crystal; symmetry; functional; ρ_ph(300 K) in the ab plane [μΩ cm]; phonon-induced electrical resistivity in the c direction at 300 K [μΩ cm]; λ_ep; conduction-electron mean free path at 300 K [nm]
TiMo5Ge2; P-4m2; r2SCAN; 24.43; 35.49; 0.471; 5.132